DFT results

reaction of adsorbed MoO2I2 with adsorbed BH2 to form adsorbed MoO2I and BH2I on Mo(111) by RPBE//rev-vdW-DF2 (remark: a bond is so stretched that an adsorbate may be little more than its pieces; the path's real top is probably higher; only an estimate, as no saddle converged; the top lies below the separated reactants or products) → activation barrier from the separately adsorbed reactants 1.54 eV
the reaction Ir(EtCp)(chd)* + O* → Ir(chd)* + cyclo[C(CH2CH3)(O)CHCHCHCH]* on Ir(211) precovered with 7.7 O per nm², 1.82 nm² cell, chd: 1,3-cyclohexadiene by optB88-vdW//rev-vdW-DF2 (remark: the same calculation in rev-vdW-DF2 missed its lab check on clean surfaces' barriers; an adsorbate's ring lies on the surface, and has nearly left its metal; the path may rise further; only an estimate, as no saddle converged) → activation barrier from the separately adsorbed reactants 2.20 eV
the reaction Ru(dmpd)2* + O* → Ru(dmpd)* + CH3C(CH2)CHC(CH3)CH2O* on Ru(0001), dmpd: 2,4-dimethylpentadienyl by optB88-vdW//rev-vdW-DF2 (remark: the same calculation in rev-vdW-DF2 missed its lab check; the path may rise further; only an estimate, as no saddle converged) → activation barrier from the separately adsorbed reactants 0.26 eV
reaction Si2H6(a) + Cl(a) → SiH3SiH2(a) + HCl(a) on Si-terminated (112) tetragonal MoSi2 precovered to 4.8 Cl per nm², surface cell area 1.24 nm² by optB88-vdW//rev-vdW-DF2 (remark: the same calculation in rev-vdW-DF2 missed its lab check on clean surfaces' barriers; the surface itself rearranges; the layer rearranges into a higher form than its reference, and a lower one may exist) → activation barrier from the separately adsorbed reactants 1.35 eV, reverse activation barrier from the separately adsorbed products 0.75 eV, energy of the transition state less that on the clean surface, both relative to the gas 0.42 eV
conversion of surface-bound cyclo[C(CH2CH3)CH(O)CHCHCH] to cyclo[C(CHCH3)CH(O)CHCHCH] by O adatoms, with OH* as co-product, on Rh(100) by optB88-vdW//rev-vdW-DF2 (remark: the same calculation in rev-vdW-DF2 missed its lab check) → activation barrier from the separately adsorbed reactants 0.93 eV
the reaction Pt(acac)2* + H* → Pt(acac)* + Hacac* on Pt(111), Hacac: acetylacetone (enol), acac: acetylacetonate by rev-vdW-DF2 (remark: this method missed its lab check; the saddle is only one stage's, and another may be higher; DFT didn't follow the whole path) → activation barrier from the separately adsorbed reactants 1.34 eV